Calculated properties

r2SCAN molecular dynamics run on surface of amorphous HfO₂, initially bare, with 0.8 HF per nm² added, recoil ejection of HfF from the surface, 27.29 eV recoil of HfF as a whole along the outward surface normal, 5 Hf-O bonds to the surface, Hf 2.00 Å below the highest atom, 1.19 nm² cell, 0 K, single trajectory, departing fragment = kicked atoms plus any ligands still attached, minus any atoms that broke away (remark: a learned potential made the glass) finished: elevation gain of the departing fragment at 10.3 fs = 0.53 Å, elevation gain of the departing fragment at 20.8 fs = 1.04 Å, elevation gain of the departing fragment at 31.3 fs = 1.51 Å, elevation gain of the departing fragment at 44.8 fs = 2.06 Å, elevation gain of the departing fragment at 58.3 fs = 2.53 Å, elevation gain of the departing fragment at 73.3 fs = 3.01 Å